DFT results

crystal, symmetry, system, theory, "mean CLTE, 300 K to 1200 K (MD, universal potential) [10⁻⁶/K]"
Pt₂Ge₃, #62, temperature: 1200, "PET-MAD, by classical dynamics", 12.1